{"formula": "amorphous gallium zinc oxide with an atomic Ga:Zn ratio of 1:2", "case": "Zn atom (bonded to 5 O; to 4 O without the defect; 3.50 Å from the defect) at an O vacancy holding one H (charge -1; as H on metal; the missing O was bonded to 1 Ga and 3 Zn; nearest metals Ga at 1.8 Å, Zn at 2.1 Å, Zn at 2.2 Å, Zn at 2.8 Å and Zn at 3.2 Å)", "xc": "LAK on r2SCAN geometries", "remark": "such values missed their lab check; a learned potential made the glass; metals trap two of the electrons, and in HSE06 such forms are almost never as stable as charge +1", "⁶⁷Zn C_Q [MHz]": -17.9}